Computed values

Within PET-OMat-S (machine-learned potential), triclinic Mg4SbAs7 in P1 is found to have a shear sound speed (polycrystalline) of 2.222 km s⁻¹ and a Debye characteristic temperature from elastic data of 241.8 K.
hexagonal Gd2Cu2GeSn in P-6m2 was studied in DFT (r2SCAN), where its shear sound speed (polycrystalline) equals 2.439 km s⁻¹ and its Debye characteristic temperature from elastic data equals 292.2 K.
tetragonal TaNbWZn in I4/mmm was studied in PET-OMat-S (machine-learned potential), where its shear sound speed (polycrystalline) equals 2.474 km s⁻¹ and its Debye characteristic temperature from elastic data equals 321.8 K.
orthorhombic Ga5AlSb6 in C222 was studied in DFT (PBEsol), where its shear sound speed (polycrystalline) equals 2.405 km s⁻¹ and its Debye characteristic temperature from elastic data equals 260.0 K.
Within DFT (PBEsol), monoclinic MgCd2ZnS4 in Pm is found to have a shear sound speed (polycrystalline) of 2.237 km s⁻¹ and a Debye characteristic temperature from elastic data of 264.8 K.
Within DFT (PBEsol), trigonal Ga2AlPAs2 in P3m1 is found to have a shear sound speed (polycrystalline) of 3.185 km s⁻¹ and a Debye characteristic temperature from elastic data of 376.3 K.
monoclinic Cs3RbAu2HCl in Pm was studied in PET-OMat-S (machine-learned potential), where its shear sound speed (polycrystalline) equals 1.073 km s⁻¹ and its Debye characteristic temperature from elastic data equals 100.7 K.
Within DFT (r2SCAN), tetragonal GdSnO in P4/nmm is found to have a shear sound speed (polycrystalline) of 1.981 km s⁻¹ and a Debye characteristic temperature from elastic data of 239.9 K.